Calculated properties

According to r²SCAN+rVV10, SnW₂O₈ (#15) has a G of 47 GPa and a Young's modulus E of 124 GPa.

At the DFT-HSE06 level, CsZnP (P63/mmc) shows a theoretical bandgap energy of 1.1 eV.

At the DFT-r2SCAN level, Rb2TaF7 (Pmmn) shows a ρ of 4.42 g/cm^3, a formation energy with respect to competing phases of -25 meV per atom and an E_coh of 5.02 eV atom⁻¹.

At the DFT-r2SCAN level, GaAlN₂ (#33) shows an ε(0) of 9.

At the DFT-r2SCAN level, the (100) surface of ScMg2Zn (I4/mmm) shows a γ_surf of 1.1 J/m^2.

At the DFT-r2SCAN level, the (10-10) surface of Ti₃Rh₂In₃ (#189) shows a γ_surf of 1.5 J/m^2.

At the DFT-r2SCAN level, Y₂W₂C₃ (#12) shows a theoretical bandgap energy of 0.0 eV.

According to DFT-r2SCAN, Fe₅Co₄ (#139) has a second-highest principal plasma energy divided by the highest of 0.96, an integrated solar absorptance A_sol of an optically flat surface of 36 %, a luminous transmittance in daylight (10 nm film) of 26 %, a localized surface plasmon resonance quality factor −ε1/ε2 at 633 nm of 0.10, a R at 633 nm of 54 % and a variation of reflectance R with polarisation at 633 nm of 1 points.

At the DFT-r2SCAN level, Ce5N4F (C2/m) shows a ρ of 7.77 g/cm^3, a formation energy with respect to competing phases of 8 meV per atom, an E_coh of 5.94 eV atom⁻¹ and a total density of states (TDOS) at EF of 0.54 per eV per atom.

At the DFT-r2SCAN level, ScHf (Pmma) shows a magnetization M of 0.0 μB per atom.

At the DFT-r2SCAN level, the (111) surface of L21 Co₂FeAl shows a γ_surf of 3.0 J/m^2.

At the DFT-r2SCAN level, the (0001) surface of rhombohedral Al4C3 (R-3m) shows a valence band maximum below the vacuum level of 4.1 eV.

At the ensemble Monte Carlo (on r²SCAN's valleys corrected by HSE06) level, rock-salt barium oxide (remark: still rising where the simulation ends) shows a maximum of the electron velocity–field curve of 1.32 10⁷ cm/s.

At the DFT-r2SCAN level, orthorhombic strontium stannate (#62) shows a theoretical bandgap energy of 2.6 eV. In the lab, it shows an optical gap of 4.06 eV (perovskite).

At the DFT-r2SCAN level, the (130) surface of Ba2AlGe2 (Ibam) shows a γ_surf of 0.5 J/m^2.

At the r²SCAN+rVV10 level, the (10-16) surface of Tb₄TeS₃ (#194) shows a work function of 3.1 eV.

According to DFT-r2SCAN, In₂Ga₃As₃S₃ (#25) has a clamped-ion permittivity ε∞ computed with the r2SCAN functional of 7.92.

According to DFT-r2SCAN, NiTi6N4 (Cmcm) has a heat of formation of -1.6 eV atom⁻¹.

According to r²SCAN+rVV10, Pd5ZnAl2 (Pbam) has an atomic volume of 14 Å³/atom.

At the DFT-HSE06 level, Cs₆Ni₅F₁₆ (#64) shows a theoretical bandgap energy of 6.2 eV.

At the r²SCANh, of the electrons alone, at long wavelengths level, Cu₂CdSiSe₄ (#121) shows a Δn of 0.017 and a refractive index of 2.721.

According to DFT-r2SCAN, LuPdIn (#189) has a magnetization M of 0.0 μB per atom.

At the DFT-r2SCAN level, the (010) surface of NbSbO₅ (#9) shows a γ_surf of 0.9 J/m^2.

According to DFT-r2SCAN, ScW₂ (#227) has a magnetization M of 0.0 μB per atom.

At the DFT-r2SCAN level, rutile ZnF2 (P42/mnm) shows a magnetization M of 0.0 μB per atom.

According to HSE06 with spin-orbit coupling where it matters, at 300 K, ilmenite-type MgSnO3 (R-3) has a m*_DOS,e (HSE06) of 0.32 m_0.

According to G0W0 with spin-orbit coupling, Ga₂AlAsTe₃ (#8) has a theoretical bandgap energy of 1.0 eV.

According to DFT-r2SCAN, the (01-18) surface of Fe₃Ni₂ (#166) has a γ_surf of 2.3 J/m^2.

At the DFT-r2SCAN level, wurtz-stannite Cu₂HgSiS₄ shows a bulk modulus K of 79 GPa.

At the AMSET without the carriers' screening of phonons (r²SCAN's bands fitted to HSE06's, with spin-orbit coupling) level, Cd₃Se₂S (#36) shows a μe (AMSET, 600 K) of 123 cm² V⁻¹ s⁻¹, an n-type PF_max at 600 K calculated with AMSET of 3.7 μW/(cm K²), a Seebeck coefficient calculated with AMSET at 600 K and an electron concentration of 10¹⁹ cm⁻³ of -154 μV/K, a maximum figure of merit zT under electron doping at 600 K using an assumed lattice thermal conductivity of 0.19, an AMSET electron mobility along the second-best axis at 600 K of 119 cm² V⁻¹ s⁻¹ and a Fröhlich scattering rate for electrons in the pristine material at 600 K of 92.0 per ps.

According to strained cells' stresses (r²SCAN+rVV10), IrTe₆Br₃ (#167) has an input longitudinal modulus for the AMSET calculation of 37 GPa.

At the r²SCAN+rVV10 level, the (100) surface of Sr2YNbO6 (Fm-3m) shows a γ_surf of 1.2 J/m^2.